DFT results

formula, symmetry, system, theory, remark, result
Ba3PbTa2O9, "P63/mmc, #194", -, MACE-MPA-0 (machine-learned potential), without LO-TO splitting, top optical phonon 796 cm-1
InNbO4, P2/c, +5.4% shear strain between [001] and [010], HSE06@PBE, -, calculated smallest direct gap 5.151 eV
Cd2Hg2S3Se, P3m1, -2% biaxial strain in the (10-10) plane, Stillinger-Weber (force field), -, "energy relative to the unstrained cell 7.375 meV/atom; mean in-plane stress, positive in tension -2.339 GPa"
CuZnW2O8, P2, -, PET-OMAD-S (machine-learned potential), -, volume 10.8 Å³/atom
In3AlGaAs5, "Cm, #8", -0.5% uniaxial strain along [010], DFT (PBEsol), -, lattice constant a 21.71 Å; lattice constant b 4.161 Å; lattice constant c 5.934 Å; density 5.253 g/cm³; mean distance to the nearest neighbour 2.507 Å; shortest distance from Al to its first shell of neighbours 2.453 Å
Ba2YInSe5, "Cmc21, #36", -, DFT (PBE), -, hole mass (harmonic mean over directions) 0.509 m_e
SnPbBr4, P2/m, +1.8% shear strain between [010] and [001], DFT-LDA, -, hole mass (harmonic mean over directions) 0.880 m_e
Ba3Ag2, R-3, "+2% uniaxial strain along [11-20], other dimensions held", DFT (PBEsol), -, mean distance to the nearest neighbour 3.233 Å; shortest distance from Ba to its first shell of neighbours 3.379 Å; longest distance from Ba to its first shell of neighbours 4.056 Å
SnSiO4, Cmmm, +1.6% biaxial strain in the (001) plane, rigid-ion Morse (force field), -, "energy relative to the unstrained cell 7.566 meV/atom; mean in-plane stress, positive in tension 7.341 GPa"
CuAu-ordered Ga2PAs, "P-4m2, #115", -, DFT (PBEsol), -, lowest optical phonon at the zone centre (negative if imaginary) 85.29 cm⁻¹
Ru2Br3I3, "Amm2, #38", +2.4% biaxial strain in the (100) plane, rev-vdW-DF2, -, calculated band gap 0.00 eV
HfZr3O8, "P-4m2, #115", +6.75% shear strain between [001] and [110], GW (G0W0@PBEsol), -, calculated smallest direct gap 5.878 eV
Sn2GeSiO8, "Cmmm, #65", "+1.5% uniaxial strain along [010], other dimensions held", HSE06@PBE, -, calculated smallest direct gap 3.151 eV
MoTiCr2N4, P2/m, -, r2SCAN meta-GGA, doubtful: it includes the strain energy of another functional's geometry, energy of formation -0.91 eV/atom
KBiZr2O6, "P4/mmm, #123", -, CHGNet 0.3.0 (machine-learned potential), -, bulk modulus 153 GPa
CdHgS2, "P3m1, #156", -, DFT (PBEsol), -, calculated band gap 0.17 eV
cubic antiperovskite Ba3NAs, -, +0.5% uniaxial strain along [111], r2SCAN meta-GGA, doubtful: two programs disagree under PBEsol, volume 31.8 Å³/atom
rutile PdO2, -, -, MACE-MPA-0 (machine-learned potential), -, volume 11.4 Å³/atom
CaLiBi, "P4/nmm, #129", -, RPBE+D3, -, calculated band gap 0.76 eV
BiTeCl, "P63mc, #186", -, PBE+D3(BJ), -, lowest optical phonon at the zone centre (negative if imaginary) 21.38 cm⁻¹
BaSrW2O6, "P4/mmm, #123", on the lattice of BaSrV2O6, DFT (PBEsol), -, mean distance to the nearest neighbour 2.084 Å; mean distance from the W site to its 6 nearest neighbours 1.933 Å
TaNbVN3, "P3m1, #156", -, PET-OMAD-S (machine-learned potential), -, bulk modulus 310 GPa
Ba2ZrTiO6, "P4/mmm, #123", -1% uniaxial strain along [001], r2SCAN meta-GGA, -, "energy relative to the unstrained cell 1.312 meV/atom; uniaxial stress, positive in tension -2.829 GPa"
Ga2AlNAs2, "P3m1, #156", -, MACE-MPA-0 (machine-learned potential), without LO-TO splitting, top optical phonon 552 cm-1